First-principles data

crystal, symmetry, functional, remark, bulk modulus [GPa], lab value
hcp Zn, No. 194, DFT-PBEsol, "doubtful: the pseudopotential, basis or grid may have caused an error", 126, bulk modulus 59.8 GPa (300 K)
Cu3Pt2Co3, No. 99, MACE-MPA-0 (machine-learned potential), -, 170, -
AgTl, No. 221, DFT-PBEsol, -, 59, -
TiHfGeSiO8, No. 6, MACE-MPA-0 (machine-learned potential), -, 212, -